Computed values

When AlAs (F-43m) with Si replacing 1.56% of the Al atoms (3.4×10²⁰ cm⁻³) (neutral dopants in a periodic supercell, undoped r2SCAN lattice parameters, without SOC) is calculated with LAK on r²SCAN geometries (remark: the same calculation in HSE06 missed its lab check), the Fermi level above the valence band edge is 2.316 eV, the optical effective mass of the electrons is 0.429 m_e and the unscreened plasma energy is 1.05 eV. We ran r²SCAN ΔSCF on an N atom (bonded to 6 Ti at 2.10 to 2.15 Å; 3.0 Å from the defect's centre; 2.2 Å into the electrode from the electrode's other outer plane) at an N vacancy (4.3 Å into the electrode from the electrode's outer plane) in a stack of amorphous Al2O3 between TiN(001) electrodes with 5.2 more O per nm² (remark: atoms' shifts narrowly missed their lab check; one small model of the interface; the stack has a lower, rebuilt form) and found that its core-level N 1s binding energy (from the Fermi level, calibrated to one measured line) is 397.13 eV and its core-level N 1s binding-energy shift (relative to the mean line inside the electrode without the defect) is -0.16 eV. When Hf on Al's site next to N on O's site in rhombohedral LaAlO3 (R-3c) (in its lowest form at each charge) is calculated with r2SCAN meta-GGA (remark: not checked against measurements), the transition level above valence band (+2/0) is 0.57 eV. When one Cl2 molecule on free-standing monolayer h-BN with a 16-atom hole (four rings, fused as in pyrene) whose 10 rim atoms each carry one H (the relaxed defect's two sides differ, and one is called the upper) is calculated with rev-vdW-DF2 on r²SCAN+rVV10 geometries (remark: r2SCAN+rVV10 missed its lab check on the few such cases measured; the molecule can also react with the sheet), the adsorption energy (in its physisorption well on the way in from above, negative if bound) is -0.259 eV. When the reaction Hf(cyclo[CCHCHCHCH])(CH3)2(Cp)* → Hf(CH3)2(Cp)* + cyclo[CCHCHCHCH]* on Hf/N-terminated HfN(100) is calculated with rev-vdW-DF2 (remark: a much lower path may exist), the Hf-C distance in the transition state (breaking bond) is 2.46 Å, the magnitude of the transition state's imaginary frequency (rigid slab) is 29 cm-1, the net Bader charge on the adsorbate in the transition state is -1.05 e and the zero-point correction to the forward barrier is -0.01 eV. We ran r²SCAN-D4/SMD//B3LYP-D4 on the aqueous reaction of H3PO4 with B(OH)2-OSi(OH)3 (a model cluster for borosilicate glass) that breaks the B–O bond (no further explicit waters, etchant at 1 mol/L, associative path) (remark: this method missed its lab check) and found that its Gibbs energy barrier at 25 °C (largest rise from the reactants or any minimum reached first) is 50.0 kJ/mol and its log10 of the Eyring rate per bond in s⁻¹ (25 °C, 1 mol/L of etchant) is 4.0. We ran DD-RSH-CAM on a Ru interstitial (Ru_i) in BiSbTe3 (P2/m) (alloy with ordered site occupancies) (remark: a lower state may be missing; this method missed its lab check) and found that its lowest stable charge is 0.00 e. We ran HSE06 on r²SCAN geometries on an O atom (neighbours Ga at 1.88 Å (which has 3 O), In at 2.20 Å (6 O), In at 2.20 Å (5 O), In at 2.26 Å (6 O); 3.41 Å from the defect) at an O vacancy holding one H (charge -1; as H on metal; the missing O was bonded to 3 In and 1 Ga; nearest metals Ga at 1.7 Å, In at 1.9 Å, In at 2.4 Å, In at 2.5 Å and In at 3.6 Å) in In-Ga-O in the amorphous phase (In:Ga at. ratio 3:1) (remark: such values missed their lab check; a learned potential made the glass; it may ionize in a larger cell; metals trap two of the electrons, and in HSE06 such forms are almost never as stable as charge +1) and found that its quadrupole coupling C_Q of ¹⁷O is -1.77 MHz and its field-gradient asymmetry η is 0.66. When a Ga atom (bonded to 3 N at 1.87 Å; 2.4 Å from the defect's centre; 4.3 Å into the Al0.25Ga0.75N from the interface at the Ga face (0001) of GaN) at an N vacancy (charge +3; 3.5 Å into the Al0.25Ga0.75N from the interface at the Ga face (0001) of GaN) in a stack of pseudomorphic Al0.25Ga0.75N layer on a GaN(0001) substrate is calculated with PBEsol ΔSCF on HSE06 geometries (remark: atoms' shifts narrowly missed their lab check; one small model of the interface; the alloy is an ordered stand-in; a final state kept from drawing electrons into an empty level; includes this model's interface dipole), the core-level Ga 2p binding-energy shift (relative to the mean line inside the GaN without the defect) is 1.78 eV, the initial-state part of the Ga 2p shift (relative to the mean line inside the GaN without the defect) is 2.00 eV and the final-state (screening) part of the Ga 2p shift (relative to the mean line inside the GaN without the defect) is -0.22 eV. When defect complex of an oxygen vacancy and an added chlorine atom near the a-HfO2/a-InGaZnO4 heterointerface (distance from interface 1 into the amorphous HfO2: 5.7 Å) is calculated with HISS (remark: one site in one model; a metastable level in HSE06; the passivant doesn't stay bonded at the defect; the defect moves or rebonds away from this site; includes a wider rearrangement of the stack; its depth differs with its charge; the same calculation in HSE06 missed its lab check), the transition level above valence band of amorphous InGaZnO4 (+3/+2) is 2.49 eV. We ran r2SCAN meta-GGA on a Zn atom (bonded to 4 O; 3.88 Å from the defect) at an O vacancy (charge +2; the missing O was bonded to 1 In, 1 Ga and 2 Zn; nearest metals Zn at 2.1 Å, Zn at 2.3 Å, In at 2.4 Å, Ga at 2.4 Å and Zn at 3.3 Å) in amorphous In-Ga-Zn oxide (In:Ga:Zn = 2:1:3) (remark: such values missed their lab check; a learned potential made the glass) and found that its quadrupole coupling C_Q of ⁶⁷Zn is -31.0 MHz and its field-gradient asymmetry η is 0.71. We ran HISS on Te on O's site in alpha-Al2O3 (R-3c) (net spin 1 μB at charge +5 and 0 μB at charge +4, in a metastable form at charge +4) (remark: it has rearranged away from the named sites; an unsure charge correction; such values missed their lab check) and found that its vertical emission energy if radiative (electron capture at charge +5) is 5.61 eV, its vertical photoionization energy (electron release from charge +4) is 8.38 eV, its vertical emission energy if radiative (hole capture at charge +4) is 1.07 eV and its vertical photoionization energy (hole release from charge +5) is 3.83 eV.